When Zn$_{2}$AuInSn$_{2}$Te$_{8}$ (P$\bar{4}$, tetragonal) (temperature: 600, bands: hse06, carriers: electrons, doping: 19) is calculated with AMSET without the carriers' screening of phonons (r2SCAN's bands fitted to HSE06's, with spin-orbit coupling), the AMSET electron drift mobility at T = 600 K is 58 cm2/V·s, the μ$_{e}$ (AMSET, 600 K, second-best axis) is 69 cm2/V·s, the relative contribution of polar optical phonons to electron scattering in the pure crystal at 600 K is 96 %, the 1/τ$_{POP}$ (electrons, pure crystal, 600 K) is 60.9 per ps, the AMSET-calculated mobility at 600 K for an electron concentration of 10¹⁹ cm⁻³ is 47 cm2/V·s and the electrical conductivity at an electron concentration of 10¹⁹ cm⁻³ and 600 K (AMSET) is 75 S/cm.

When BiIrSe$_{3}$ (Pnma, orthorhombic) (temperature: 600, bands: hse06, carriers: electrons, doping: 19) is calculated with AMSET without the carriers' screening of phonons (r2SCAN's bands fitted to HSE06's, with spin-orbit coupling), the AMSET electron drift mobility at T = 600 K is 22 cm2/V·s, the μ$_{e}$ (AMSET, 600 K, second-best axis) is 30 cm2/V·s, the relative contribution of polar optical phonons to electron scattering in the pure crystal at 600 K is 95 %, the 1/τ$_{POP}$ (electrons, pure crystal, 600 K) is 106.6 per ps, the AMSET-calculated mobility at 600 K for an electron concentration of 10¹⁹ cm⁻³ is 20 cm2/V·s and the electrical conductivity at an electron concentration of 10¹⁹ cm⁻³ and 600 K (AMSET) is 33 S/cm.

When Cu$_{3}$Au$_{3}$Ta$_{2}$Te$_{8}$ (R3m, rhombohedral) (temperature: 600, bands: hse06, carriers: electrons, doping: 19) is calculated with AMSET without the carriers' screening of phonons (r2SCAN's bands fitted to HSE06's, with spin-orbit coupling), the AMSET electron drift mobility at T = 600 K is 15 cm2/V·s, the μ$_{e}$ (AMSET, 600 K, second-best axis) is 14 cm2/V·s, the relative contribution of polar optical phonons to electron scattering in the pure crystal at 600 K is 78 %, the 1/τ$_{POP}$ (electrons, pure crystal, 600 K) is 48.4 per ps, the AMSET-calculated mobility at 600 K for an electron concentration of 10¹⁹ cm⁻³ is 10 cm2/V·s and the electrical conductivity at an electron concentration of 10¹⁹ cm⁻³ and 600 K (AMSET) is 16 S/cm.

When TiAuTl (F$\bar{4}$3m, cubic) (temperature: 600, bands: hse06, carriers: electrons, doping: 19) is calculated with AMSET without the carriers' screening of phonons (r2SCAN's bands fitted to HSE06's, with spin-orbit coupling), the AMSET electron drift mobility at T = 600 K is 80 cm2/V·s, the μ$_{e}$ (AMSET, 600 K, second-best axis) is 80 cm2/V·s, the relative contribution of polar optical phonons to electron scattering in the pure crystal at 600 K is 86 %, the 1/τ$_{POP}$ (electrons, pure crystal, 600 K) is 19.7 per ps, the AMSET-calculated mobility at 600 K for an electron concentration of 10¹⁹ cm⁻³ is 64 cm2/V·s and the electrical conductivity at an electron concentration of 10¹⁹ cm⁻³ and 600 K (AMSET) is 106 S/cm.

When Li$_{6}$SrBi$_{2}$Te (R3m, rhombohedral) (temperature: 600, bands: hse06, carriers: electrons, doping: 19) is calculated with AMSET without the carriers' screening of phonons (r2SCAN's bands fitted to HSE06's, with spin-orbit coupling), the AMSET electron drift mobility at T = 600 K is 14 cm2/V·s, the μ$_{e}$ (AMSET, 600 K, second-best axis) is 20 cm2/V·s, the relative contribution of polar optical phonons to electron scattering in the pure crystal at 600 K is 93 %, the 1/τ$_{POP}$ (electrons, pure crystal, 600 K) is 202.8 per ps, the AMSET-calculated mobility at 600 K for an electron concentration of 10¹⁹ cm⁻³ is 13 cm2/V·s and the electrical conductivity at an electron concentration of 10¹⁹ cm⁻³ and 600 K (AMSET) is 22 S/cm.